compound  symmetry  method  remark  result
intermetallic Co2Pt4Ni3  C2/m  PBEsol  -  mean distance from Co to its 12 nearest neighbours 2.613 Å
intermetallic MnFeCo4Ni4  Pmm2  PBEsol  doubtful  mean distance from Co to its 12 nearest neighbours 2.451 Å
intermetallic Ni10Au2In3Co  Pmmm  PBEsol  -  mean distance from Co to its 12 nearest neighbours 2.564 Å
intermetallic Mn2CoIrNi5  Cm  r2SCAN  -  mean distance from Co to its 12 nearest neighbours 2.555 Å; mean distance from Ir to its 12 nearest neighbours 2.593 Å
intermetallic Fe5Co2Ni5  C2/m  PBEsol  -  mean distance from Co to its 12 nearest neighbours 2.469 Å
Fe6Pd8CoNi  Cmmm  PBEsol  -  mean distance from Co to its 12 nearest neighbours 2.641 Å
CoRhNi6Cu6  Pm  PBEsol  -  mean distance from Co to its 12 nearest neighbours 2.520 Å; mean distance from Rh to its 12 nearest neighbours 2.529 Å
intermetallic Ti7Fe4Co2  C2/m  PBEsol  -  mean distance from Co to its 12 nearest neighbours 2.589 Å; mean distance from Fe to its 12 nearest neighbours 2.591 Å
intermetallic CoNi3Cu4  Fmm2  r2SCAN  -  mean distance from Co to its 12 nearest neighbours 2.501 Å
intermetallic Co3Ni2Ag3  Cmmm  PBEsol  -  mean distance from Co to its 12 nearest neighbours 2.615 Å
intermetallic Pt4Co3NiGa4  P-1  r2SCAN  -  mean distance from Co to its 12 nearest neighbours 2.671 Å
intermetallic CoNi3Cu6  C2  r2SCAN  -  mean distance from Co to its 12 nearest neighbours 2.497 Å; mean distance from Ni to its 12 nearest neighbours 2.494 Å
intermetallic MnPt4Co2Ni2  Immm  r2SCAN  -  mean distance from Co to its 12 nearest neighbours 2.635 Å
intermetallic Pt2CoNiGa2  P-1  r2SCAN  -  mean distance from Co to its 12 nearest neighbours 2.659 Å
intermetallic Pt5PdCo6  Immm  r2SCAN  -  mean distance from Co to its 12 nearest neighbours 2.661 Å
intermetallic MnCo2Ru3  Amm2  PBEsol  -  mean distance from Co to its 12 nearest neighbours 2.553 Å
intermetallic Ni6Co4CuAl  Imm2  PBEsol  -  mean distance from Co to its 12 nearest neighbours 2.463 Å
niobium cobalt ruthenium silicide Nb3CoRu2Si3  Amm2  r2SCAN  -  mean distance from Co to its 12 nearest neighbours 2.691 Å
intermetallic Ti7Fe5Co  Cm  PBEsol  -  mean distance from Co to its 12 nearest neighbours 2.592 Å; mean distance from Fe to its 12 nearest neighbours 2.595 Å
intermetallic Ir10CoNi  Cm  PBEsol  -  mean distance from Co to its 12 nearest neighbours 2.658 Å; mean distance from Ni to its 12 nearest neighbours 2.662 Å
Ti2MoCo2IrSi3  Pm  r2SCAN  -  mean distance from Co to its 12 nearest neighbours 2.635 Å; mean distance from Ir to its 12 nearest neighbours 2.669 Å
Co2Pt5Ni3  C2/m  PBEsol  -  mean distance from Co to its 12 nearest neighbours 2.631 Å
intermetallic Zr2VCo2Cu  C2/m  r2SCAN  -  mean distance from Co to its 12 nearest neighbours 2.701 Å; mean distance from Cu to its 12 nearest neighbours 2.710 Å
intermetallic Mn3Fe4Co  Pmm2  PBEsol  doubtful  mean distance from Co to its 12 nearest neighbours 2.417 Å
Co2Ru4Ge2Si  Amm2  r2SCAN  -  mean distance from Co to its 12 nearest neighbours 2.691 Å
intermetallic Ni2Fe2CoPd2  Pm  PBEsol  -  mean distance from Co to its 12 nearest neighbours 2.588 Å; mean distance from Pd to its 12 nearest neighbours 2.612 Å
Fe4CoGa  Cm  r2SCAN  -  mean distance from Co to its 12 nearest neighbours 2.607 Å; mean distance from Fe to its 12 nearest neighbours 2.613 Å